{"formula": "clean Cu(110) surface after uptake of 22.3 O atoms/nm²", "case": "0.72 nm² surface cell", "xc": "r²SCAN+rVV10", "remark": "a rebuilt layer, which a real surface needn't reach; from a provisional projection; r2SCAN+rVV10's magnetism here may be an artefact", "average O-Cu ICOHP for added O bonded to 4 Cu (at least one of them more than 0.6 Å above the O) [eV]": -2.15, "average order of the O–Cu bonds as given by ICOBI for introduced oxygen (coordinated by 4 Cu, at least one exceeding its height by more than 0.6 Å)": 0.26}